hydroxylated (101) face of α-cristobalite SiO2 with 4.9 OH nm⁻² present as single silanols, band of the Si-O stretch of OH bonded to Si (the higher in wavenumber of 2 such; 3 modes per cell) at the reacting site after the step O-SiMe3* + Sn(NMe2)4 → O-Sn(NMe2)3* + SiMe3(NMe2) (earlier: SiMe3(NMe2) binds at O-H and loses NMe2 as HNMe2), 1.6 nm² cell
functional: r2SCAN+rVV10
remark: such values missed their lab check in r2SCAN+rVV10; the product may have lower forms
intensity-weighted ⟨ν̃_harm⟩: 964 1/cm
harmonic frequency with H replaced by D: 951 1/cm

CuAu-I ordered InGaAs2 (#115), C_As–C_As, In and Ga in alternate (001) planes (the real alloy is mostly random), charge +2, C1 symmetry, local vibrational mode: the highest of 4 found about its light atoms, mainly a stretch of C-C
functional: PBEsol at r2SCAN's lattice
harmonic vibrational frequency (64-site supercell, single k-point): 1835 1/cm